Q: What does r2SCAN ΔSCF on r2SCAN+rVV10 geometries give for a surface Al atom (bonded to 6 Ru and Al, and to N of the adsorbate; level with the adsorbate-free surface's top heavy atom) beside reacted NF3 (split into N (on Al and Ru) and 3 × F (on Al and Ru)) on clean RuAl(110) slab (surface concentration Γ = 1.00 nm⁻²) (remark: its lab check passed, but had no case like this; its calibration, in a metal, may not carry over; other products may be lower)?
A: The core-level Al 2p3/2 binding energy (from the Fermi level, calibrated to one measured line) is 72.22 eV.

Task: estimate the r2SCAN ΔSCF on r2SCAN+rVV10 geometries result for a surface Al atom (bonded to H and 6 Al; 0.4 Å above the adsorbate-free surface's top heavy atom) beside reacted HBr (split into Br (on Al) and H (on Al)) on Al(111) (clean surface) (surface concentration Γ = 0.91 nm⁻²) (remark: its lab check passed, but had no case like this; other products may be lower).
Answer: core-level Al 2p3/2 binding energy (from the Fermi level, calibrated to one measured line) 72.42 eV, core-level Al 2p3/2 binding-energy shift (relative to the substrate's own line) -0.23 eV, initial-state part of the Al 2p3/2 shift (relative to the substrate's own line) -0.30 eV and final-state (screening) part of the Al 2p3/2 shift (relative to the substrate's own line) 0.07 eV

Task: estimate the r2SCAN ΔSCF on r2SCAN+rVV10 geometries result for a surface Al atom (bonded to 3 O, and to C of the adsorbate; 0.7 Å above the adsorbate-free surface's top heavy atom) beside reacted SiMe3F (split into C2H6FSi (on Al and O) and CH3 (on Al)) on clean α-Al2O3(0001) surface (surface concentration Γ = 0.73 nm⁻²) (remark: its lab check passed, but had no case like this; its calibration, in a metal, may not carry over; other products may be lower).
Answer: core-level Al 2p3/2 binding energy (from the vacuum level of the adsorbate-free surface, calibrated to one measured line) 78.05 eV

Q: What does HSE06 ΔSCF on r2SCAN+rVV10 geometries give for an Al atom (bonded to 2 C and Cl, and to N of the surface) of intact adsorbed AlMe2Cl on clean AlN(10-10) slab (surface concentration Γ = 1.08 nm⁻²) (remark: its lab check passed, but had no case like this; its calibration, in a metal, may not carry over; at best metastable, as a reacted form is lower)?
A: The core-level Al 2p3/2 binding energy (from the vacuum level of the adsorbate-free surface, calibrated to one measured line) is 79.52 eV.

Q: What does PBEsol ΔSCF on r2SCAN+rVV10 geometries give for an Al atom (bonded to H and 2 C, and to O of the surface) of intact adsorbed AlHMe2 on OH/H-terminated Si(100)-(2×1) (one of each per dimer, all OH on the same side of the dimer row) (surface concentration Γ = 0.85 nm⁻²) (remark: its lab check passed, but had no case like this; its calibration, in a metal, may not carry over)?
A: The core-level Al 2p3/2 binding energy (from the vacuum level of the adsorbate-free surface, calibrated to one measured line) is 77.04 eV.

Q: What does HSE06 ΔSCF on r2SCAN+rVV10 geometries give for an Al atom (bonded to 2 C and Cl, and to O of the surface) of intact adsorbed AlMe2Cl on dried amorphous SiO2 surface with strained, exposed Si and a free OH density of 1.4 nm⁻² (surface concentration Γ = 0.69 nm⁻²) (remark: its lab check passed, but had no case like this; one small patch, and a learned potential made the glass; the surface is metastable, as it has a lower form; its calibration, in a metal, may not carry over; at best metastable, as a reacted form is lower)?
A: The core-level Al 2p3/2 binding energy (from the vacuum level of the adsorbate-free surface, calibrated to one measured line) is 79.75 eV.

Task: estimate the PBEsol ΔSCF on r2SCAN+rVV10 geometries result for a surface Al atom (bonded to 6 Ni and 3 Al, and to N of the adsorbate; 0.2 Å above the adsorbate-free surface's top heavy atom) beside intact adsorbed SiH2(NMe2)2 on bare NiAl(110) (coverage 1.08 per nm²) (remark: its lab check passed, but had no case like this; its calibration, in a metal, may not carry over).
Answer: core-level Al 2p3/2 binding energy (from the Fermi level, calibrated to one measured line) 72.86 eV

Q: What does PBEsol ΔSCF on r2SCAN+rVV10 geometries give for an Al atom (bonded to 2 C and Cl, and to N of the surface) of intact adsorbed AlMe2Cl on pristine (0001) facet of β-phase Si3N4 (surface concentration Γ = 0.67 nm⁻²) (remark: its lab check passed, but had no case like this; the surface is metastable, as it has a lower form; its calibration, in a metal, may not carry over; at best metastable, as a reacted form is lower)?
A: The core-level Al 2p3/2 binding energy (from the vacuum level of the adsorbate-free surface, calibrated to one measured line) is 80.84 eV.

Task: estimate the RPBE ΔSCF on r2SCAN+rVV10 geometries result for an Al atom (in C4H10Al; bonded to 2 C, and to 3 Co of the surface) of reacted AlEt3 (split into C4H10Al (on Co) and C2H5 (on Co)) on bare Co(0001) (coverage 1.19 per nm²) (remark: its lab check passed, but had no case like this; its calibration, in a metal, may not carry over; other products may be lower).
Answer: core-level Al 2p3/2 binding energy (from the Fermi level, calibrated to one measured line) 72.21 eV